A F atom occupying an O lattice site in γ-Y$_{2}$Si$_{2}$O$_{7}$ (Wyck. 4e, frac. coords [0.29, 0.55, 0.14]) was studied in r2SCAN with HSE06 band edges (remark: further charges may be stable), where its zero phonon line (hole capture at charge -1) equals 4.41 eV, its relaxation energy (hole capture at charge -1) equals 1.82 eV, its mean phonon energy (hole capture at charge -1) equals 64 meV, its classical barrier to nonradiative capture (hole capture at charge -1) equals 0.93 eV, its emission peak if radiative (hole capture at charge -1) equals 2.60 eV and its emission width at 300 K (hole capture at charge -1) equals 0.87 eV.
The (0001) surface of BaFe4O7 (P63/m) (ending in BaO over Fe, from the bulk band edges) was studied in DFT-HSE06, where its electron affinity equals 1.00 eV.
The (010) facet of γ-V$_{2}$Cu$_{2}$O$_{7}$ (O-terminated, with O and Cu$_{2}$O beneath) was studied in DFT-r2SCAN, where its outer atoms move out from slab middle (O) equals -0.08 Å.
H at an interstitial site in Cd$_{3}$O$_{2}$S (Cc) was studied in r2SCAN with HSE06 band edges, where its transition level above valence band (+1/0) equals 1.13 eV and its transition level below conduction band (+1/0) equals 0.01 eV.
Within r2SCAN with HSE06 band edges, a vacancy on the Sr sublattice in strontium aluminum sulfide (SrAl$_{2}$S$_{4}$) (Fddd) (Wyckoff position 8b at (0.12, 0.12, 0.62), most favourable chemical potential limit for the defect) (remark: further charges may be stable) is found to have a formation energy with Fermi level in mid gap of 0.30 eV.
Within DFT-r2SCAN, the (110) surface of PuPt (Cmcm) (ending in Pt over Pu) is found to have a surface energy of 1.26 J/m2.
Within DFT-r2SCAN, the (001) facet of Ba-Mg-Pt-Ag compound BaMg$_{2}$PtAg (I4mm) (Ag-terminated, with 2 Mg beneath) is found to have a work function of 3.68 eV.
Within r2SCAN with HSE06 band edges, Al on Zn's site in MgZnSeS (R3m) is found to have a transition level above valence band (+1/0) of 2.98 eV and a transition level below conduction band (+1/0) of 0.04 eV.
The (010) facet of barium vanadium nitride (Ba$_{2}$VN$_{3}$) (Cmce) (Ba-terminated, with N beneath, from the bulk band edges) was studied in DFT-HSE06, where its ionization energy equals 2.32 eV.
Within DD-RSH-CAM, Sn on Se's site in 2H-WSe2 (P63/mmc) is found to have a zero phonon line (electron capture at charge 0) of 0.82 eV, a relaxation energy (electron capture at charge 0) of 0.14 eV, a mean phonon energy (electron capture at charge 0) of 15 meV, a lower bound on the Huang Rhys factor (electron capture at charge 0) of 9.8, a classical barrier to nonradiative capture (electron capture at charge 0) of 0.80 eV and an emission peak if radiative (electron capture at charge 0) of 0.68 eV.
Within r2SCAN+rVV10, the (10-11) surface of SrHfSb2 (R-3m) (ending in Sr over Sb) is found to have a work function of 2.23 eV.
The (101) surface of Al8DyFe4 (I4/mmm, No. 139) (Al termination above Al and Fe2Al2 and, on the other side, DyFe2Al2 termination above Al) was studied in DFT-r2SCAN, where its mean surface energy equals 1.86 J/m² and its mean tensile surface stress averaged over directions equals 0.6 N/m.